First-principles data

Crystal, Case, Theory, Remark, Migration barrier over 10 Å from the lowest-energy site [eV]
an extra Na atom in amorphous silicon oxycarbide with 9% C and no H, "charge +1, mean over cells", DD-PBE0 on r2SCAN geometries, not checked against measurements; the glass is a bond-switching model, 0.59
an extra Ru atom in amorphous Si4O5N2, "charge 0, mean over cells", PBEsol on r2SCAN geometries, not checked against measurements; a learned potential made the glass, 3.23
La atom dissolved interstitially in amorphous SiOCN with 11% H content, "net charge +1, mean of the cells", r²SCAN, not checked against measurements; the glass is a bond-switching model; a lower path may be missing, 3.81
single interstitial Li atom in a-Ta3N5, "net charge +1, mean of the cells", PBEsol on r2SCAN geometries, not checked against measurements; a learned potential made the glass; a lower path may be missing, 1.92
an extra Mo atom in amorphous SiOCN with 11% H, "charge +1, mean over cells", r²SCAN, not checked against measurements; the glass is a bond-switching model; an electronic state is unsure; a lower path may be missing, 2.02
an extra Al atom in amorphous SiOₓ with x = 1.5, "charge +1, mean over cells", DD-PBE0 on r2SCAN geometries, not checked against measurements; the glass is a bond-switching model, 2.18
an extra Cu atom in porous organosilicate glass (SiCOH) with two methyl groups to three Si, "charge 0, mean over cells", r2SCAN+rVV10 on r2SCAN geometries, not checked against measurements; the glass is a bond-switching model, 0.26
single interstitial Cu atom in a-ZrSiO4, "net charge +1, mean of the cells", r²SCAN, not checked against measurements; a learned potential made the glass, 1.33